| Compound | Case | Theory | Remark | Result |
|---|---|---|---|---|
| α-cristobalite SiO2(101) with 4.9 Si-H per nm² | etch step (*O)3SiH + HF(g) + HF(g) → (*O)3SiF + HF(g) + H2(g) (HF replacing H, with a second HF as the proton's relay), periodic slab with a lateral area of 1.63 nm² | r2SCAN+rVV10 | this method missed its lab check on barriers | activation energy from the adsorbed state 1.41 eV; transition state energy ETS referenced to the free reactants 0.63 eV; reverse activation barrier with respect to the adsorbed final state 2.47 eV |
| Si(100)-(2×1), with one OH and one H on each dimer, and every OH on the same side of the row | reaction Si-H* + MoO2Cl2 → Si-(MoO2Cl2·H)*, 1.18 nm² cell | rev-vdW-DF2//r2SCAN+rVV10 | r2SCAN+rVV10 missed its lab check on barriers | activation barrier from the adsorbed state 0.99 eV; ΔETS (vs. separated reactants) 0.17 eV |